DFT results

* amorphous Si3N4 with 4.3×10¹⁴ cm⁻² NH2 and 4.3×10¹⁴ cm⁻² NH, GeH4 adsorbed, 1.16 nm² supercell: r2SCAN+rVV10 (remark: not checked against measurements; one patch of a glass that a learned potential made; the slab has a lower form) molecular adsorption energy (negative if bound) -0.34 eV
* methylated amorphous SiO2 (a model of SiOCH), with 2.8 Si-CH3 and 1.4 OH per nm², p-toluidine adsorbed, 1.45 nm² cell: ωB97M-V//r2SCAN+rVV10 (remark: not checked against measurements; one patch of a glass that a learned potential made; the slab may have a lower form) molecular adsorption energy (negative if bound) -1.10 eV
* bare TiN(100), (1-ethyl-1,4-cyclohexadiene)(ethylbenzene)ruthenium adsorbed on a full inhibitor layer of aniline (bound by aniline → C6H6N* + ½ H2; 4.5 per nm²), less one molecule per cell,, 1.78 nm² cell: optB88-vdW//r2SCAN+rVV10 (remark: not checked against measurements; its electronic state is in doubt) molecular adsorption energy (negative if bound) -1.11 eV
* Ru(0001) (clean surface), HfCl4 adsorbed on a full inhibitor layer of CF3COOH (bound by CF3COOH → C2O2F3* + ½ H2; 6.3 per nm²), 1.57 nm² supercell: rev-vdW-DF2//r2SCAN+rVV10 (remark: not checked against measurements) molecular adsorption energy (negative if bound) -0.27 eV
* bare W(110), Mo(CO)6 adsorbed on a full inhibitor layer of bis(dimethylamino)dimethylsilane (bound by SiMe2(NMe2)2 → SiC4H12N* + C2H6N*; 1.3 per nm²), less one molecule per cell,, 1.48 nm² cell: optB88-vdW//r2SCAN+rVV10 (remark: not checked against measurements; the adsorbed molecule has taken so much charge that it has all but reacted) molecular adsorption energy (negative if bound) -4.32 eV